DFT results

CH3NC(CH3)(O)NCH3(ads) on Cu(111) by rev-vdW-DF2 -> shortest N-Cu distance (adsorbate N, surface Cu) 1.99 Å, shortest O-Cu distance (adsorbate O, surface Cu) 1.88 Å, longest C-N bond length in the adsorbate 1.52 Å, C-C bond length of the adsorbed species 1.53 Å, intra-adsorbate C–O bond length 1.36 Å